{"compound": "tetragonal MnAu2GeS4", "space_group": "I-4, #82", "method": "r2SCAN", "largest site-resolved magnetic moment [μB]": 4.16, "saturation magnetic polarisation J_s [T]": 0.00, "FM stabilisation energy against the most favourable competing order [meV per magnetic atom]": -11}
{"compound": "rhombohedral TlLaSe2", "space_group": "R-3m, #166", "method": "r2SCAN", "calculated E_gap [eV]": 2.01}
{"compound": "HgZnTe2", "space_group": "I-42d", "method": "r²SCAN's bands fitted to HSE06's (with spin-orbit coupling)", "E_g used (HSE06+SOC) [eV]": 0.79}
{"compound": "tetragonal In2PbSe", "space_group": "I-42d, #122", "system": "(102) surface", "method": "r²SCAN+rVV10", "surface energy σ [J m-2]": 0.43}
{"compound": "rhombohedral BaSn2P2", "space_group": "R-3m, #166", "method": "HSE06+D3", "4ph share of the total scattering rate of heat-carrying phonons at room temperature (HSE06 phonon BTE) [%]": 18.5, "phonon mean free path at 50% cumulative lattice thermal conductivity at room temperature (BTE, HSE06) [nm]": 38.1}
{"compound": "orthorhombic CdGaSbTe", "space_group": "Pca21, #29", "method": "HSE06", "calculated E_gap [eV]": 1.20}
{"compound": "monoclinic Fe5Ga2Si", "space_group": "C2/m, #12", "method": "r2SCAN", "crystal density [g/cm^3]": 7.51, "signed distance to the hull of all other phases (positive above) [meV/atom]": 105, "E_coh [eV per atom]": 4.27, "electronic DOS g(E_F) [per eV per atom]": 0.49}
{"compound": "tetragonal K5AgI4", "space_group": "I4/mmm, #139", "method": "strained cells' levels (r²SCAN, without spin-orbit coupling)", "hole deformation potential [eV]": 0.9}
{"compound": "hexagonal titanium monosulfide", "space_group": "P-6m2, #187", "lab value": "TiS (hexagonal, P63/mmc): formation enthalpy -269 kJ/mol, or -1.39 eV/atom (298 K)", "method": "r²SCAN+rVV10", "E_form [eV per atom]": -1.70}
{"compound": "Ba5Ga6O14", "space_group": "Cmc21", "method": "HSE06", "calculated E_gap [eV]": 4.57}
{"compound": "tetragonal In2SiTe", "space_group": "I-42d, #122", "method": "phonons at Γ and the response to a field (r²SCAN+rVV10)", "static dielectric constant ε_s (AMSET input)": 15.0, "ħω_po [meV]": 20}
{"compound": "tetragonal ZnMnAl4Se8", "space_group": "P-4, #81", "method": "r²SCAN+rVV10", "remark": "without scattering by spins", "r2SCAN-BTE κ_l ∥ a at room temperature [W/(m·K)]": 6.48, "κ_L along b at room temperature (r2SCAN, phonon BTE) [W/(m·K)]": 6.48, "κ_L along c at room temperature (r2SCAN-BTE) [W/(m·K)]": 7.45, "direction-averaged phonon thermal conductivity of the isotopically pure crystal at room temperature from the Boltzmann transport equation with r2SCAN [W/(m·K)]": 6.98, "largest principal value of the r2SCAN BTE lattice thermal conductivity tensor at room temperature [W/(m·K)]": 7.45}